Relaxed structures from a DFT study of the aqueous equilibrium [Ag(C2O4)(H2O)2]⁻ + C2O4²⁻ ⇌ [Ag(C2O4)2(H2O)]³⁻ + H2O; ligand, in any protonation state: oxalate

They can include metastable forms and fragments. Learned potentials proposed many of the starting structures.

A dissolved species (1 Ag, 4 C and 8 O atoms, charge -3, singlet), relaxed in B3LYP-D4 in a continuum of water:
13
pbc="F F F"
Ag -0.028 0.05 -0.009
O 1.686 1.637 0.327
C 2.099 1.803 1.512
O 2.994 2.605 1.858
C 1.429 0.925 2.644
O 0.503 0.136 2.295
O 1.856 1.068 3.811
O -0.211 -1.878 -1.375
C -1.242 -1.971 -2.102
O -1.509 -2.931 -2.859
C -2.276 -0.775 -2.05
O -2.017 0.183 -1.265
O -3.284 -0.853 -2.785

A dissolved species (1 Ag, 4 C and 8 O atoms, charge -3, singlet), relaxed in B3LYP-D4 in a continuum of water:
13
pbc="F F F"
Ag 0.177 0.47 -0.18
O 2.176 0.584 1.096
C 2.323 1.628 1.795
O 3.308 1.881 2.522
C 1.163 2.7 1.743
O 1.282 3.72 2.452
O 0.179 2.455 0.98
O -1.437 -3.712 -2.62
C -2.103 -2.709 -2.254
O -3.255 -2.384 -2.642
C -1.443 -1.786 -1.21
O -1.619 -2.026 0.002
O -0.752 -0.823 -1.685

A dissolved species (1 Ag, 4 C and 8 O atoms, charge -3, singlet), relaxed in B3LYP-D4 in a continuum of water:
13
pbc="F F F"
Ag 0.588 0.033 0.271
O -3.377 3.179 0.747
C -2.347 3.339 0.043
O -1.944 4.412 -0.476
C -1.494 2.082 -0.224
O -0.575 1.85 0.632
O -1.745 1.386 -1.229
O 2.521 -1.094 -0.099
C 2.507 -2.364 -0.101
O 3.504 -3.086 -0.305
C 1.124 -3.077 0.179
O 0.121 -2.332 0.371
O 1.116 -4.327 0.19

A dissolved species (1 Ag, 4 C and 8 O atoms, charge -3, singlet), relaxed in B3LYP-D4 in a continuum of water:
13
pbc="F F F"
Ag 0.329 -0.449 -0.327
O -1.482 0.345 2.023
C -2.026 -0.621 1.451
O -1.563 -1.242 0.435
C -3.375 -1.139 1.989
O -4.412 -0.619 1.5
O -3.322 -2.029 2.877
O 2.541 -0.588 -0.801
C 3.098 0.354 -1.447
O 4.304 0.382 -1.765
C 2.192 1.575 -1.876
O 0.966 1.517 -1.575
O 2.749 2.515 -2.485

A dissolved species with 12 outer waters (1 Ag, 4 C, 24 H and 20 O atoms, charge -3, singlet), relaxed in B3LYP-D4 in a continuum of water:
49
pbc="F F F"
Ag 0.073 0.36 0.366
O 2.167 1.489 0.476
C 2.518 1.936 1.599
O 3.589 2.546 1.836
C 1.533 1.711 2.805
O 0.467 1.078 2.559
O 1.873 2.173 3.915
O -0.453 -1.685 -0.687
C -1.411 -1.705 -1.505
O -1.768 -2.696 -2.185
C -2.225 -0.371 -1.677
O -1.79 0.644 -1.072
O -3.249 -0.4 -2.402
O 1.177 -3.861 -0.393
H 0.622 -3.047 -0.477
H 0.713 -4.487 -0.991
O -3.029 3.106 -1.347
H -3.736 2.847 -1.973
H -2.554 2.254 -1.212
O -2.45 -3.02 -4.883
H -3.376 -2.712 -4.8
H -2.116 -2.887 -3.971
O 3.831 1.728 -1.723
H 3.201 1.617 -0.973
H 4.554 2.24 -1.305
O -4.822 1.734 -3.083
H -4.634 1.903 -4.019
H -4.24 0.969 -2.843
O 0.954 -4.661 2.223
H 1.187 -5.601 2.24
H 1.033 -4.401 1.27
O 4.756 3.665 4.053
H 4.266 3.235 3.312
H 5.597 3.938 3.66
O 5.561 3.135 0.046
H 5.536 4.096 -0.071
H 4.833 2.939 0.69
O 0.408 2.02 6.207
H 0.181 2.933 6.437
H 0.934 2.091 5.369
O -1.446 0.696 4.515
H -0.979 1.133 5.258
H -0.797 0.801 3.78
O -0.588 -5.16 -2.144
H -1.015 -4.266 -2.173
H -0.267 -5.311 -3.046
O -4.902 -1.978 -3.926
H -4.304 -1.464 -3.334
H -5.413 -1.305 -4.401

A dissolved species with 12 outer waters (1 Ag, 4 C, 24 H and 20 O atoms, charge -3, singlet), relaxed in B3LYP-D4 in a continuum of water:
49
pbc="F F F"
Ag 0.496 0.113 -1.093
O -1.016 0.955 1.502
C -1.478 -0.15 1.154
O -1.085 -0.844 0.163
C -2.625 -0.756 1.982
O -3.799 -0.444 1.658
O -2.293 -1.512 2.935
O 2.31 -0.534 -2.485
C 3.143 0.36 -2.804
O 4.126 0.209 -3.563
C 2.919 1.791 -2.188
O 1.924 1.959 -1.439
O 3.756 2.682 -2.486
O -4.462 0.794 -0.676
H -4.231 0.392 0.199
H -5.424 0.708 -0.745
O -5.923 -1.288 3.245
H -5.208 -0.967 2.648
H -5.421 -1.819 3.897
O 2.476 -3.077 -3.539
H 3.299 -2.962 -4.057
H 2.368 -2.185 -3.132
O 0.271 -1.636 3.79
H -0.656 -1.653 3.435
H 0.437 -2.535 4.112
O -2.869 -1.068 -1.986
H -3.528 -0.414 -1.655
H -2.273 -1.175 -1.215
O -0.014 0.327 5.677
H -0.535 -0.04 6.406
H 0.12 -0.431 5.054
O -3.949 -2.614 4.805
H -3.348 -2.241 4.111
H -3.915 -3.573 4.673
O 3.459 5.183 -1.429
H 4.198 5.683 -1.805
H 3.555 4.272 -1.807
O -1.631 1.97 4.033
H -1.084 1.414 4.631
H -1.442 1.619 3.134
O -1.003 0.427 -3.349
H -1.713 -0.131 -2.946
H -0.5 -0.179 -3.913
O 4.802 -2.097 -4.837
H 4.567 -1.261 -4.354
H 5.644 -2.38 -4.449
O 6.046 2.767 -3.983
H 5.212 2.652 -3.467
H 6.293 3.692 -3.842
